Calculated properties

When trigonal KTlZnCl6 (space group P312) is calculated with r2SCAN+rVV10, the electron effective mass m* is 1.00 m_0. We ran r2SCAN+U on monoclinic NaIn2WF8 (space group C2/m) and found that its electron effective mass m* is 0.81 m_0. When monoclinic PbMnPuO5 (space group C2/c) is calculated with r2SCAN+U, the electron effective mass m* is 6.30 m_0. We ran r2SCAN+U on orthorhombic RbGdNiO3 (space group Cmcm) and found that its electron effective mass m* is 7.00 m_0. When monoclinic AgPtF6 (space group C2/c) is calculated with r²SCAN, the electron effective mass m* is 8.30 m_0. When monoclinic BaCu2F8 (space group C2) is calculated with r²SCAN, the electron effective mass m* is 8.80 m_0. When trigonal Li2Tl3MoF9 (space group P-3m1) is calculated with r2SCAN+U, the electron effective mass m* is 22.00 m_0. We ran r2SCAN+rVV10 on monoclinic Pb4O2SBr2 (space group C2/m) and found that its electron effective mass m* is 0.29 m_0. When Fe2Si3 (space group P-4c2) is calculated with r²SCAN, the electron effective mass m* is 2.20 m_0. We ran r²SCAN on trigonal Cs3CaSn2F9 (space group P-3m1) and found that its electron effective mass m* is 1.40 m_0. When 1T-tin(IV) selenide (space group P-3m1) is calculated with r2SCAN+rVV10, the electron effective mass m* is 0.35 m_0. Measurements on it find an electron mass of 0.4 m_e (trigonal). We ran r²SCAN on tetragonal Sr2ScO3F (space group P4/nmm) and found that its electron effective mass m* is 0.51 m_0. When monoclinic CsSnICl2 (space group P21/m) is calculated with r2SCAN+rVV10, the electron effective mass m* is 0.37 m_0. We ran r2SCAN+rVV10 on monoclinic (NH4)2C6O8N6 (space group C2/m) and found that its electron effective mass m* is 1.80 m_0. When TaOF3 (space group P42/mnm) is calculated with r2SCAN+rVV10, the electron effective mass m* is 0.98 m_0. We ran r2SCAN+rVV10 on orthorhombic K2AgBi (space group Cmcm) and found that its electron effective mass m* is 0.24 m_0.